DFT results

Formula & Space group & Case & Functional & Remark & Result \\
\hline
orthorhombic Dy$_2$TiO$_5$ & - & - & DFT-r2SCAN & - & highest phonon frequency 885 cm-1; highest longitudinal phonon frequency at gamma 885 cm-1; mean phonon frequency 351 cm-1; Debye temperature of the mean phonon frequency 674 K; widest phonon gap 54 cm-1; zero point energy 65.3 meV/atom \\
MgSb$_2$Se$_4$ & C2/m, monoclinic & holes & r2SCAN + SOC & The undoped crystal's own electrons and holes change the coefficient by 10 μV/K or more up to 10¹⁸ per cm³ at 900 K, and the second set's often at heavier doping and lower temperature too. Those values hang on the gap, and on giving electrons and holes the same relaxation time. r2SCAN usually makes a gap too narrow. HSE06 gives these bands a gap of 1.21 eV & Seebeck coefficient at 300 K (doping 1e+18 per cm³) 485 μV/K; Seebeck coefficient at 300 K (doping 1e+19 per cm³) 288 μV/K; Seebeck coefficient at 300 K (doping 1e+20 per cm³) 108 μV/K; Seebeck coefficient at 300 K (doping 1e+21 per cm³) 46 μV/K \\
Sr$_6$Se$_5$ & C2/m, monoclinic & holes & HSE06 + SOC & - & Seebeck coefficient at 900 K (doping 1e+18 per cm³) -351 μV/K; Seebeck coefficient at 900 K (doping 1e+19 per cm³) -143 μV/K; Seebeck coefficient at 900 K (doping 1e+20 per cm³) 348 μV/K; Seebeck coefficient at 900 K (doping 1e+21 per cm³) 172 μV/K \\
ordered InSb$_{0.5}$P$_{0.5}$ & I$\bar{4}$2d, tetragonal & - & r2SCAN+rVV10 & - & rms displacement at 298 K (In, c) 0.114 Å; rms displacement at 298 K (In, perpendicular to c) 0.114 Å; rms displacement at 298 K (Sb, c) 0.111 Å; rms displacement at 298 K (Sb, perpendicular to c) 0.106 Å; rms displacement at 298 K (P, c) 0.101 Å; rms displacement at 298 K (P, perpendicular to c) 0.105 Å \\
MgTa$_2$O$_6$ & P321, trigonal & - & DFT-r2SCAN & - & largest longitudinal e 0.01 C/m²; largest longitudinal d 0.0 pC/N; largest shear d 5.1 pC/N; size of hydrostatic d 0.0 pC/N; largest longitudinal g 0.0 mV m/N; largest thickness coupling k2 0.0 % \\
Cs$_3$V$_2$Cl$_9$ & P6$_3$/mmc, hexagonal & temperature: 300 K & r2SCAN+U+rVV10 & - & median free path (heat carriers) 15 nm; median speed (heat carriers) 1.5 km/s; median lifetime (heat carriers) 7.0 ps \\
Ba$_3$Hf$_2$ZrO$_9$ & P$\bar{3}$m1, trigonal & - & DFT-HSE06 & - & electronic permittivity 4.16; refractive index 2.04; birefringence 0.000; reflectance below the gap 0.117; electronic polarisability 27.0 Å³ per formula unit \\
Cu2MgGeTe4 & I-42m & holes & HSE06 + SOC & - & Seebeck coefficient at 900 K (doping 1e+18 per cm³) 276 μV/K; Seebeck coefficient at 900 K (doping 1e+19 per cm³) 392 μV/K; Seebeck coefficient at 900 K (doping 1e+20 per cm³) 213 μV/K; Seebeck coefficient at 900 K (doping 1e+21 per cm³) 85 μV/K \\
LaMgAuP$_2$ & P3m1, trigonal & - & DFT-r2SCAN & - & vibrational free energy (50 K) 32 meV/atom; vibrational free energy (100 K) 27 meV/atom; vibrational free energy (200 K) 7 meV/atom; vibrational free energy (298 K) -24 meV/atom; vibrational free energy (600 K) -161 meV/atom; vibrational free energy (1000 K) -403 meV/atom \\
SrAg$_2$O$_2$ & I4$_1$/amd, tetragonal & - & DFT-r2SCAN & without LO-TO splitting & top optical phonon 538 cm-1 \\
TbAuSn & P6$_3$mc, hexagonal & - & r2SCAN + SOC & The undoped crystal's own electrons and holes change the coefficient by 10 μV/K or more up to 10²⁰ per cm³ at 300 K, up to 10²⁰ at 600 K and up to 10²⁰ at 900 K, and the second set's often at heavier doping and lower temperature too. Those values, of which some even have their sign reversed, hang on the overlap, and on giving electrons and holes the same relaxation time. r2SCAN can close a real gap. In the DFT code and without spin-orbit coupling, HSE06 gives these bands no gap & undoped Seebeck coefficient with scattering by density of states (300 K) 89 μV/K; undoped Seebeck coefficient with scattering by density of states (600 K) 94 μV/K; undoped Seebeck coefficient with scattering by density of states (900 K) 70 μV/K \\
Mg3BiN & Pm-3m & electrons & HSE06 + SOC & - & Seebeck coefficient at 300 K (doping 1e+18 per cm³) -391 μV/K; Seebeck coefficient at 300 K (doping 1e+19 per cm³) -202 μV/K; Seebeck coefficient at 300 K (doping 1e+20 per cm³) -64 μV/K \\